CrHgS4Sr2 (P4/mmm, #123), shear strain of +1.5% between the [001] and [100] directions | PBEsol | hole effective mass mh* harmonically averaged over directions: 0.147 mₑ | largest local spin magnetic moment μ_spin: 2.800 μB | energy relative to the unstrained structure: 0.020 meV/atom | shearing stress: 0.018 GPa
AlGa5In2N8 (Cm, #8), +3% isotropic strain within the (100) plane | PBE | hole effective mass mh* harmonically averaged over directions: 0.299 mₑ | energy relative to the unstrained structure: 21.78 meV/atom | average in-plane stress (σxx + σyy)/2 (tensile > 0): 8.650 GPa
AlBN2 (Pmc21, #26), under uniaxial strain of +2% in the [100] direction | PBEsol (remark: doubtful) | hole effective mass mh* harmonically averaged over directions: 0.986 mₑ
Cd6S5Se (P3m1) | PBEsol | hole effective mass mh* harmonically averaged over directions: 0.329 mₑ | G_Hill: 17.26 GPa | Hill-averaged Young's modulus: 47.24 GPa | C11: 84.90 GPa | C12: 51.29 GPa
Cd2I3Cl (R-3m), +1.6% biaxial strain in the (0001) plane, other dimensions held | PBEsol+D3(BJ) (remark: doubtful) | hole effective mass mh* harmonically averaged over directions: 0.691 mₑ
ordered Hf0.5Zr0.5O2 (Pc, #7), (001) biaxial strain, ε∥ = -1.5%, ε⊥ = 0 | PBEsol | hole effective mass mh* harmonically averaged over directions: 2.111 mₑ | energy relative to the unstrained structure: 9.527 meV/atom | average in-plane stress (σxx + σyy)/2 (tensile > 0): -9.007 GPa
Ga3SSeTe, two-dimensional (2D) nanosheet | LDA | hole effective mass mh* harmonically averaged over directions: 0.213 mₑ
CsSnClI2 (Pmmm), -1.5% uniaxial strain along [010] | PBE+D3(BJ) | hole effective mass mh* harmonically averaged over directions: 0.335 mₑ | energy relative to the unstrained structure: 1.689 meV/atom | uniaxial stress (tension positive): -0.923 GPa